| crystal | space group | case | theory | result |
|---|---|---|---|---|
| cubic GeIrV₆ | #200 | substitutional Al impurity at the Ge site, 1-in-4 replacement | r2SCAN meta-GGA | lattice constant a 4.751 Å; mean distance from the doped site to its 12 nearest neighbours 2.672 Å; change in volume per atom 0.200 % |
| CdInAsS | R3m | Cu substituting for Cd, 1 in 7 | r2SCAN meta-GGA | lattice constant a 4.197 Å; lattice constant c 20.71 Å; mean distance from the doped site to its 4 nearest neighbours 2.373 Å; change in volume per atom -2.588 % |